polar orthorhombic (Pca21) ZrO2 with Al on 6.25% of the cation sites and Cl on 3.12% of the anion sites, stress-free, one quasi-random Zr30Al2O62Cl2 cell by r²SCAN (remark: not checked against measurements) -> cell length a 5.352 Å, cell length b 5.076 Å, c-axis length 5.113 Å
layered hexagonal (held flat) ZnO with Ca on 25% of the cation sites, clamped to the wurtzite phase's (0001) plane at -3% biaxial strain, one quasi-random Zn36Ca12O48 cell by GGA-PBEsol (remark: not checked against measurements) -> cell length a 3.264 Å, c-axis length 5.643 Å
rock-salt MgO:Hf with 1 Hf_Mg and 1 Mg vacancy in 16 formula units, most stable configuration found, fully relaxed, I4/mmm symmetry, pseudocubic a ≤ b ≤ c by GGA-PBEsol (remark: not checked against measurements) -> a-axis length 4.233 Å, unit-cell dimension b 4.233 Å, cell length c 4.273 Å, volume per f.u. 19.14 Å^3
layered hexagonal (held flat) AlN with Li on 8.33% of the cation sites and Hf on 16.7% of the cation sites, stress-free, one quasi-random Al36Hf8Li4N48 cell by GGA-PBEsol (remark: not checked against measurements) -> cell length a 3.400 Å, c-axis length 4.221 Å
wurtzite-structure GaN containing 12.5 at.% magnesium and 4.17 at.% tungsten relative to total cations, zero stress, one Ga40Mg6W2N48 special quasirandom structure (SQS) by r²SCAN (remark: not checked against measurements) -> cell length a 3.222 Å, c-axis length 5.203 Å
Sc-substituted ZnO in the zinc blende structure, 8.33% of cation sites, charge-balanced by empty cation sites (4.17% of cation sites), zero stress, one Zn42Sc4O48 special quasirandom structure (SQS) by DFT-LDA -> cell length a 4.492 Å
layered hexagonal (held flat) Al0.75Sc0.25N with Si on 2.08% of the cation sites and C on 2.08% of the anion sites, stress-free, one quasi-random Al35Sc12SiCN47 cell by r²SCAN+rVV10 (remark: not checked against measurements) -> cell length a 3.388 Å, c-axis length 4.265 Å
zinc-blende-type AlN alloyed with Be and Si at cation fractions of 25% and 25%, respectively, zero stress, one Al24Be12Si12N48 special quasirandom structure (SQS) by GGA-PBEsol (remark: not checked against measurements) -> cell length a 4.230 Å
silicon (Si) in P63/mmc, hexagonal, hex-diamond (2H) structure by RPBE -> cell length a 3.872 Å, unit cell dimension c 6.395 Å
platinum dialuminide (PtAl2) in Fm-3m, cubic, fluorite structure, P = 8 GPa by GGA-PBEsol -> cell length a 5.796 Å; vs expt.: PtAl2 (cF12, Fm-3m) at ambient pressure: a = 5.92 Å
AlN in the NaCl (B1) structure containing 8.33% indium and 8.33% gadolinium on the metal sites, zero stress, one Al40In4Gd4N48 special quasirandom structure (SQS) by r²SCAN+rVV10 (remark: not checked against measurements) -> cell length a 4.208 Å
GaN in the NaCl (B1) structure containing 8.33% beryllium and 8.33% germanium on the metal sites, zero stress, one Ga40Be4Ge4N48 special quasirandom structure (SQS) by GGA-PBEsol (remark: not checked against measurements) -> cell length a 4.211 Å
zinc-blende-type GaN alloyed with Zn and Sn at cation fractions of 4.17% and 4.17%, respectively, zero stress, one Ga44Zn2Sn2N48 special quasirandom structure (SQS) by GGA-PBEsol (remark: not checked against measurements) -> cell length a 4.520 Å
vacancy-compensated Al-doped Pca2₁ ZrO2, Al on 12.5% of cation sites and vacancies on 3.12% of O sites, (001) film, +2% biaxial strain, one Zr28Al4O62 SQS by GGA-PBEsol (remark: not checked against measurements; the polar phase is strongly distorted; a more distorted form of the stress-free polar phase is lower) -> cell length a 5.366 Å, cell length b 5.109 Å, c-axis length 4.996 Å
Ruddlesden-Popper-type Sr5Ti4O13 with 1 La and 1 Sc substituting for Sr and Ti, respectively, per 2 formula units, lowest-energy configuration found, zero stress, SG P1, ideal RP-cell axes a ≤ b by DFT-LDA (remark: not checked against measurements) -> a-axis length 3.857 Å, unit-cell dimension b 3.863 Å, cell length c 35.732 Å, volume per f.u. 266.22 Å^3, average bond angle at the anions bridging octahedra 169.4 deg, maximum lattice angle deviation from 90° 0.2 deg
w-ZnO with 8.33% S on the anion sublattice, fully relaxed Zn48O44S4 supercell by GGA-PBEsol (remark: not checked against measurements) -> cell length a 3.272 Å, c-axis length 5.291 Å
layered hexagonal (held flat) Al0.75Sc0.25N with O on 6.25% of anion sites and compensating vacancies on 2.08% of cation sites, in-plane lattice fixed to that of wurtzite (0001) at +1% biaxial strain, one Al35Sc12N45O3 special quasirandom structure by r²SCAN+rVV10 (remark: not checked against measurements) -> cell length a 3.254 Å, c-axis length 4.415 Å
Al0.67Sc0.33N with dual cation substitution by Mg (4.17%) and Ti (4.17%) in the layered-hexagonal (h-BN-type) phase, layers held planar, zero stress, one Al28Sc16Ti2Mg2N48 special quasirandom structure (SQS) by r²SCAN (remark: not checked against measurements) -> cell length a 3.454 Å, c-axis length 4.294 Å
rock salt AlN with Mg on 6.25% of the cation sites and compensating vacancies on 2.08% of the N sites, stress-free, one quasi-random Al45Mg3N47 cell by GGA-PBEsol (remark: not checked against measurements) -> cell length a 4.068 Å
anatase TiO2 co-doped with 1 Nd on Ti and 1 F on O sites per 16 formula units, most stable configuration found, fully relaxed cell, P1 symmetry, ideal anatase axes with a ≤ b by r²SCAN+rVV10 (remark: not checked against measurements) -> a-axis length 3.778 Å, unit-cell dimension b 3.802 Å, cell length c 9.879 Å, volume per f.u. 35.47 Å^3, maximum lattice angle deviation from 90° 0.2 deg
layered hexagonal (held flat) BeO with Zn on 4.17% of the cation sites, stress-free, one quasi-random Be46Zn2O48 cell by r²SCAN+rVV10 (remark: not checked against measurements) -> cell length a 2.711 Å, c-axis length 5.161 Å
ZrO2 (polar orthorhombic, No. 29) doped with Al on 6.25% of cation sites and H on 3.12% of anion sites, zero stress, one Zr30Al2O62H2 special quasirandom structure (SQS) by r²SCAN (remark: not checked against measurements) -> cell length a 5.285 Å, cell length b 5.044 Å, c-axis length 5.059 Å
perovskite BaZrO3 with 1 Mg for Zr and 2 Ta for Zr in 8 formula units, lowest arrangement found, stress-free, space group P4/m, pseudocubic axes a ≤ b ≤ c by DFT-LDA (remark: not checked against measurements) -> a-axis length 4.106 Å, unit-cell dimension b 4.106 Å, cell length c 4.112 Å, volume per f.u. 69.33 Å^3, average bond angle at the anions bridging octahedra 174.3 deg
vacancy-compensated Ho-doped Pca2₁ Hf0.5Zr0.5O2, Ho on 18.8% of cation sites and vacancies on 4.69% of O sites, zero stress, one Hf13Zr13Ho6O61 special quasirandom structure (SQS) by DFT-LDA (remark: not checked against measurements; the polar phase is strongly distorted; a more distorted form of the stress-free polar phase is lower) -> cell length a 5.166 Å, cell length b 5.081 Å, c-axis length 5.082 Å